Simulation summary

[HSE06-D3(BJ)//r2SCAN+rVV10 with a ωB97M-V cluster correction] α-cristobalite SiO2(101) with 4.9 single silanols per nm², reaction Ga-O-H* + SiMe3(NMe2) → Ga-O-SiMe3* + HNMe2 (next cycle's ligand exchange; following O-H* + GaMe3 → O-GaMe2* + CH4 and then O-GaMe2* + H2O → O-GaMe(OH)* + CH4 and then O-GaMe(OH)* + H2O → O-Ga(OH)2* + CH4; the grafted Ga is bonded to one O and one OH of the surface), 1.63 nm² cell (remark: not checked against measurements; includes a rearrangement of the surface; the starting surface has a lower form): pre-reaction adsorption energy (negative = energetically favorable) = -1.47 eV
[HSE06-D3(BJ)//r2SCAN+rVV10] Si(110) with a monolayer of H (one on each outermost Si atom), etch step (*Si)(*SiH)2Si• + SF6(g) → (*Si)(*SiH)2SiF + SF5(g) (the dangling bond taking F from SF6), 1.25 nm² surface cell (remark: not checked against measurements): energy of adsorption before reaction (negative = favourable) = -0.18 eV, reaction energy from separated reactants to separated products = -1.35 eV, ΔE (separated reactants → adsorbed products) = -1.60 eV, desorption energy of the gas-phase product = 0.25 eV
[RPBE//r2SCAN+rVV10] Ge(111) with a monolayer of H (one on each outermost Ge atom), etch step (*Ge)GeI3 + H(g) → *Ge• + GeHI3(g) (H• breaking the last Ge-Ge back bond), 1.25 nm² surface cell (remark: not checked against measurements): energy of adsorption before reaction (negative = favourable) = 0.09 eV